HISS run on Sr4BiP2 (space group I-42d, No. 122), Ba atom occupying a Sr lattice site (Ba_Sr), 1/16 substitution finished: DOS within ~0.4 eV of EF = 0.597 states/eV per atom
HSE run on Nb13Au3 (space group Pmmm), neutral C interstitial, 32-atom cell finished: DOS within ~0.4 eV of EF = 0.765 states/eV per atom
HSE run on ZrNb5N6 (space group P-6m2, No. 187) finished: DOS within ~0.4 eV of EF = 0.175 states/eV per atom
rVV10 run on AlB7N4P4 (space group Cm, No. 8) finished: DOS within ~0.4 eV of EF = 0.077 states/eV per atom
HSE run on Hf2RhAu3 (space group P4mm, No. 99) finished: DOS within ~0.4 eV of EF = 0.341 states/eV per atom
GGA-PBEsol run on Hf2MnCo3 (space group R-3m) finished: DOS within ~0.4 eV of EF = 1.121 states/eV per atom, spin polarisation of the electronic states near the Fermi level = 1.85 %, highest spin moment of any atom = 1.854 μB
HSE run on Sr2RhZn (space group R3m, No. 160), neutral missing Sr atom (v_Sr) (site 2 of 2), 28-site supercell finished: DOS within ~0.4 eV of EF = 0.496 states/eV per atom
GGA-PBEsol run on V2WMoSi8 (space group P2/m, No. 10), Nb atom occupying a vanadium lattice site (Nb_V) (site 2 of 2), 1/4 substitution finished: DOS within ~0.4 eV of EF = 0.312 states/eV per atom
AM05 run on Nb5Si2P (space group Fmmm, No. 69), neutral missing Nb atom (v_Nb) (4-fold site), 32-site supercell finished: DOS within ~0.4 eV of EF = 0.472 states/eV per atom
r²SCAN run on Hf2Fe2IrRhIn2 (space group P-4m2, No. 115) finished: DOS within ~0.4 eV of EF = 0.319 states/eV per atom
r2SCAN+SOC run on TaIr5Al4 (space group P4/mmm, No. 123) finished: DOS within ~0.4 eV of EF = 0.202 states/eV per atom
HSE03 run on La8Ga2Si (space group P-1), neutral Ga interstitial, 33-atom cell finished: DOS within ~0.4 eV of EF = 0.895 states/eV per atom
GGA-PBEsol run on CuAlGe (space group F-43m, No. 216), neutral antisite Cu on the Al sublattice (Cu_Al), 24-site supercell finished: DOS within ~0.4 eV of EF = 0.288 states/eV per atom
GGA-PBEsol run on MnSnSe4, isolated sheet finished: DOS within ~0.4 eV of EF = 0.311 states/eV per atom, spin polarisation of the electronic states near the Fermi level = -17.34 %, highest spin moment of any atom = 2.804 μB
r2SCAN+D3(BJ)-ATM+SOC run on Ca2Pt7GaSi3 (space group I-4m2, No. 119) finished: DOS within ~0.4 eV of EF = 0.269 states/eV per atom
DFT-LDA run on Ti3Nb3C2 (space group Pmm2) finished: DOS within ~0.4 eV of EF = 0.752 states/eV per atom
r2SCAN+SOC run on CuLi4 (space group I4/m, No. 87) finished: DOS within ~0.4 eV of EF = 0.362 states/eV per atom
GGA-PBEsol run on Ag3BiSe4 (space group Pmn21, No. 31), As atom occupying a Se lattice site (As_Se) (site 1 of 3), 1/16 substitution finished: DOS within ~0.4 eV of EF = 0.593 states/eV per atom
rVV10 run on Ta2WMoS8 (space group P3m1, No. 156), Se atom occupying a S lattice site (Se_S) (site 6 of 8), 1/32 substitution finished: DOS within ~0.4 eV of EF = 0.343 states/eV per atom
optB88-vdW run on Zr3SSe3Te2 (space group P3m1, No. 156), Sc atom occupying a Zr lattice site (Sc_Zr) (site 3 of 3), 1/12 substitution finished: DOS within ~0.4 eV of EF = 0.213 states/eV per atom
GGA-PBEsol run on Fe15Pd (space group Pm-3m, No. 221), neutral interstitial H atom (H_i), 32-site supercell finished: DOS within ~0.4 eV of EF = 0.926 states/eV per atom, spin polarisation of the electronic states near the Fermi level = 12.50 %, net spin magnetization integrated over the cell = 69.81 μB, highest spin moment of any atom = 2.453 μB
GGA-PBEsol run on Zr2Co3Si4 (space group P21/c, No. 14) finished: DOS within ~0.4 eV of EF = 0.557 states/eV per atom
vdW-DF run on Au14AgAl (space group P4/mmm, No. 123), neutral antisite Ag on the Au sublattice (Ag_Au) (site 4 of 5), 32-site supercell finished: DOS within ~0.4 eV of EF = 0.287 states/eV per atom
HSE run on TaMoC2 (space group P-3m1, No. 164), neutral missing Ta atom (v_Ta), 36-site supercell finished: DOS within ~0.4 eV of EF = 0.391 states/eV per atom
BEEF-vdW run on GeSi11C2 (space group R3m, No. 160), P atom occupying a C lattice site (P_C) (site 1 of 2), 1/6 substitution finished: DOS within ~0.4 eV of EF = 0.112 states/eV per atom
vdW-DF-C09 run on Pd7In3 (space group C2/m, No. 12), neutral antisite Pd on the In sublattice (Pd_In) (next to 12 Pd), 30-site supercell finished: DOS within ~0.4 eV of EF = 0.485 states/eV per atom
SG4 run on Mo7Ag (space group P4/mmm, No. 123), neutral interstitial C atom (C_i), 32-site supercell finished: DOS within ~0.4 eV of EF = 0.792 states/eV per atom
EV93 run on Ba2Pd3As3 (space group Immm, No. 71) finished: DOS within ~0.4 eV of EF = 0.358 states/eV per atom
r²SCAN run on La6SbBi5 (space group C2/m, No. 12) finished: DOS within ~0.4 eV of EF = 0.131 states/eV per atom
v2-sregTM run on SrCa4Au2 (space group P21/m, No. 11) finished: DOS within ~0.4 eV of EF = 0.829 states/eV per atom
MS-B86bl run on Ca2YAu3 (space group Cmmm, No. 65), neutral missing Ca atom (v_Ca), 24-site supercell finished: DOS within ~0.4 eV of EF = 0.642 states/eV per atom
GGA-PBEsol run on TaNb2SiC4 (space group P3m1), N substituting for C (next to 3 Nb and 1 Si), 1 in 16 finished: DOS within ~0.4 eV of EF = 0.428 states/eV per atom